Computed values

compound & space group & case & method & remark & result \\
\hline
BaB$_2$PbO$_6$ & R$\bar{3}$ & +3% (10$\bar{1}$0) biaxial strain & DFT-HSE06 & - & theoretical E$_g$ (direct) 3.862 eV \\
SnPtS$_2$Te$_2$ & P2/m & uniaxial [100] strain of -3.6% & HSE06+D3(BJ) & - & electronic DOS in a window of about ±0.2 eV centered on the Fermi energy 0.086 states/eV per atom \\
zinc silicate phase II & - & - & DFT-PBEsol & without LO-TO splitting & highest Γ-point phonon frequency 909 cm^-1 \\
Na$_2$CaSiSe$_4$ & I$\bar{4}$2m & - & DFT-PBEsol & - & static dielectric constant κ 14.1 \\
LaPdGa$_2$Si & I4mm & - & DFT-PBEsol & - & enthalpy of formation -0.80 eV atom⁻¹ \\
Ta2Si3C4Ge & I-4m2 & -4.5% biaxial strain in the (110) plane & DFT-r2SCAN & - & mean atomic volume 13.2 Å³/atom \\
carbon subsulfide (C$_3$S$_2$) & Cmce & - & optPBE-vdW & - & lowest optical phonon frequency at Γ (imaginary shown as negative) 24.76 cm^-1 \\
Cd$_2$HgZn$_3$S$_6$ & P3m1 & +2% (10$\bar{1}$0) biaxial strain & DFT-PBEsol & - & mean atomic volume 22.4 Å³/atom \\